Within BLYP, TiWO5 in Amm2 (+0.8% uniaxial strain along [010]) is found to have a DOS near EF (about ±0.2 eV) of 0.088 states/eV per atom, an energy relative to the unstrained structure of 0.768 meV per atom and a uniaxial normal stress (compression negative) of 2.304 GPa. InAlO3 in #221 (constrained to the LaAlO3 lattice) was studied in DFT (r2SCAN), where its DOS near EF (about ±0.2 eV) equals 0.222 states/eV per atom. Cd4S2SeTe in Pm was studied in r²SCAN+rVV10, where its DOS near EF (about ±0.2 eV) equals 0.091 states/eV per atom. Within DFT (PBE), Rb4Sb3Br3 in Cm (on the lattice of K4Sb3Br3) is found to have a DOS near EF (about ±0.2 eV) of 0.447 states/eV per atom. WC-type molybdenum phosphide (+1.2% (0001) biaxial strain) was studied in DFT (r2SCAN), where its DOS near EF (about ±0.2 eV) equals 0.388 states/eV per atom and its Fermi velocity averaged over the Fermi surface equals 6.234 10⁵ m/s. Within DFT (PBE), Rb2WCl6 in Fm-3m (at 0.5 GPa) is found to have a DOS near EF (about ±0.2 eV) of 1.284 states/eV per atom. GaSbP2 in #115 (constrained to the GaAlP2 lattice) was studied in DFT (PBE), where its DOS near EF (about ±0.2 eV) equals 0.583 states/eV per atom. Within DFT (PBEsol), RbHg4As3 in #123 is found to have a DOS near EF (about ±0.2 eV) of 0.296 states/eV per atom.